Computed values

formula, space group, expt., theory, bulk modulus K [GPa]
Y2PtCu4Ga3 intermetallic, P-4m2, -, DFT-r2SCAN, 113
magnesium rhodium silicide (Mg5Rh6Si), Cmmm, -, DFT-r2SCAN, 142
TaW2 intermetallic, Fmmm, -, DFT-r2SCAN, 278
zirconium tin selenide (Zr3Sn2Se8), C2/m, -, r2SCAN+rVV10, 41
Ca4AgAu3 intermetallic, I4/mmm, -, DFT-r2SCAN, 52
WMo3S8, P-6m2, -, r2SCAN+rVV10, 58
CdCl2-type NiCl2, -, bulk modulus = 25.3 GPa, r2SCAN+U+rVV10, 31
C6H6I2N2O, P-1, -, r2SCAN+rVV10, 15
Ni3 Sb2 Te2, C2/m, -, DFT-r2SCAN, 90
CaAuAl intermetallic, Pnma, -, DFT-r2SCAN, 74
yttrium chromium tin oxide (YCrSnO6), Cc, -, r2SCAN+U, 150
A-site-ordered perovskite YMn3Al4O12, -, -, r2SCAN+U, 229
HfMnCo2 intermetallic, Fm-3m, -, DFT-r2SCAN, 167
alpha-Cu2P2O7, -, -, DFT-r2SCAN, 93
PtCu6Zn2 intermetallic, C2/m, -, DFT-r2SCAN, 161
Y5As4Se, Immm, -, DFT-r2SCAN, 82
holmium rhodium carbide (Ho8Rh5C12), C2/m, -, DFT-r2SCAN, 124
Sc2Co2Sn, Cmmm, -, DFT-r2SCAN, 97
NaCl-type TmBi, -, -, r2SCAN+rVV10, 64
yttrium iridium copper germanide (YIrCuGe2), I-4m2, -, DFT-r2SCAN, 132
YHfCu2 intermetallic, P4/mmm, -, DFT-r2SCAN, 101
Fe1 Li1 O9 P3, P2_12_12_1, -, r2SCAN+U, 77
LiTmSn intermetallic, P6_3mc, -, DFT-r2SCAN, 60
calcium rhodium arsenide (Ca2Rh3As2), C2/m, -, DFT-r2SCAN, 79